Computed values

SnHfO4 (space group Cmmm, #65), P = 8 GPa / SevenNet-l3i5 (machine-learned potential) / enthalpy relative to the I41/a structure -25.80 meV/atom